With r²SCAN+rVV10, we obtain for a Si dangling bond (backed by three Si, a model of the Pb1 centre) near the interface of SiO2 on Si(001) (0.6 Å into the Si from interface 2, total charge 0, reaction: Si-H + H2S → Si-SH + H2) (remark: one path at one site in one model; the reactants have a lower arrangement; not checked against measurements) a barrier for the forward reaction of 1.39 eV and a reaction energy of -0.47 eV.